DFT results

When a Zn atom (bonded to 5 O and 1 H; to 4 O without the defect; 1.99 Å from the defect) at interstitial H (charge -1; as H on metal; nearest metals In at 1.9 Å, Zn at 2.0 Å, In at 2.2 Å, In at 3.0 Å and In at 3.4 Å) in amorphous In-Zn oxide (In:Zn = 1:1) is calculated with DFT-r2SCAN (remark: such values missed their lab check; a learned potential made the glass; usually not the lowest form at this charge; includes a lasting rearrangement of the glass), the C_Q (e²qQ/h) of ⁶⁷Zn is -19.5 MHz and the EFG asymmetry parameter η is 0.38.
We ran DFT-r2SCAN on one additional C atom incorporated in an amorphous Ta50C25N25 matrix (in one cell, at the highest saddle of the easiest endless path, with nearby atoms C 1.33, Ta 1.96, Ta 2.23, Ta 2.34 Å away) (remark: a learned potential made the glass) and found that its C imaginary frequency, lowest of 3 modes, frozen-host approximation is 74 cm-1, its ν_2 of C (fixed host, ν_1 ≤ ν_2 ≤ ν_3) is 486 cm-1 and its C vib. freq. (highest of 3, fixed host) is 1210 cm-1.
When Ta_{i} in 4H-SiC (P63mc) (4H polytype, charge +2, spin 1/2, about Cs symmetry, nucleus: C with 4 Si at 1.84 to 1.89 Å, 3.96 Å from the atom with the most spin, mean of 2 alike) is calculated with DD-PBE0 on HSE06 geometries, the carbon-13 contact hyperfine coupling is 17.9 MHz, the dipolar part of the ¹³C hyperfine interaction, (A∥ − A_iso)/2 is 1.41 MHz and the atomic spin population (Voronoi partitioning) is 0.013 electrons.
When Be on Ga's site next to a vacancy of Sb in zinc-blende GaSb (F-43m) (charge +2, C3v symmetry, local vibrational mode: the 2nd highest of 2) is calculated with PBEsol at r2SCAN's lattice, the vibrational wavenumber in the harmonic approximation using a cell with 64 sites and a single k point is 258 cm-1.
When As on Si's site next to S on Si's site in diamond cubic Si (Fd-3m) (charge 0, spin 1/2, about Cs symmetry, nucleus: S with 3 Si at 2.28 to 2.31 Å, part of the defect, 2.3 Å from the atom with the most spin) is calculated with DFT-HSE06 (remark: the cell is far too small for this state; the isotropic part lacks core polarization), the isotropic ³³S hyperfine constant is 161 MHz and the anisotropic ³³S hyperfine parameter b (A∥ = a + 2b) is 1.81 MHz.
We ran r2SCAN (VASP) on Zn solute atom at an Au lattice site, coherent TB on (111), in Au (Fm-3m) (referenced to the corresponding site in the bulk crystal) (remark: not checked against measurements) and found that its E_seg (hexagonal stacking, 0.0 Å from the fault midplane) is -0.010 eV, its site energy ΔE in a cubic (ABC) stacking environment, 2.4 Å from the central plane of the planar defect is -0.004 eV and its site energy ΔE in a cubic (ABC) stacking environment, 4.8 Å from the central plane of the planar defect is -0.004 eV.
We ran r2SCAN + one-dimensional multiphonon theory with HSE06 coupling on W_{Al} in sapphire (Al2O3) (total magnetic moment 3 μB for q = 0 and 2 μB for q = -1) (remark: a lower state was found; other routes probably dominate; such values missed their lab check badly, and real capture can be far faster) and found that its direct nonradiative multiphonon electron capture cross section at T = 300 K, initial charge state 0 is 1.5e-17 cm².
When a C atom (in C2H6Al; bonded to 3 H and Al; one of 2 alike) of the adsorbed product of the step AlMe3 → AlMe2* + Me* on clean TiN(100) (at a coverage of 0.86/nm²) is calculated with RPBE ΔSCF on r2SCAN+rVV10 geometries (remark: its lab check passed, but had no case like this; the program warned about the relaxation's electronic state; the product may have lower forms), the C 1s binding energy (referenced to the Fermi level, calibrated to one measured line) is 284.20 eV.
We ran r2SCAN+rVV10 on the reaction Zn-O + H2S → Zn-SH + H-O of one molecule with one Zn-O bond in amorphous InGaZnO4 (at one 2 Å bond picked for a low transition state, with the attacked Zn bonded to 4 O, and the leaving O to 1 Ga, 2 Zn and 1 In at angles of 111°, 120° and 122° to the bond) (remark: a learned potential made the glass; the molecule falls apart with next to no barrier) and found that its computed band gap E_g of the simulation cell (Γ point, product) is 1.16 eV.
We ran RPBE//r2SCAN+rVV10 on the ligand transfer F* + SiCl2(CH3)2 → Cl* + SiFCl(CH3)2, which hands Cl to a top Al atom (originally bonded to 5 F) on α-AlF3(01-12) at its fivefold site (1.92 nm² cell) (remark: not checked against measurements) and found that its ΔE of the deepest bound state found vs. the separated reactants is -0.46 eV.
We ran TASK on r2SCAN geometries on InP (F-43m) with Tl on 6.25% of the In sites (1.2×10²¹ cm⁻³) (periodic array of neutral dopants, at the undoped r2SCAN+rVV10 lattice, no spin-orbit coupling) (remark: not checked against measurements) and found that its ΔE_VBM (doped minus undoped, host cores aligned) is 0.032 eV, its retained spectral weight at the valence band maximum (VBM) is 99 %, its Tl contribution to the valence band maximum is 1.9 %, its CBM energy of the doped crystal relative to the pristine CBM, after alignment at the host cores is -0.141 eV, its retained spectral weight at the conduction band minimum (CBM) is 94 % and its Tl-projected weight of the conduction-band edge is 9.8 %.
We ran rev-vdW-DF2 on an ordered monolayer of the carboxylic acid C12H24O3 (R-COOH → RCOO* + H*, R = 11-hydroxyundecyl, H* on a surface anion) on clean rutile SnO2(110) slab (remark: this kind of calculation missed its lab check; sensitive to the slab's thickness; at one density or more, not every molecule is bonded to the surface; at one density or more, protons moved, so the layer isn't quite the equation's product) and found that its SAM packing density with the lowest energy per adsorbate (2.33 vs 3.11 vs 4.66) is 2.33 molecules/nm².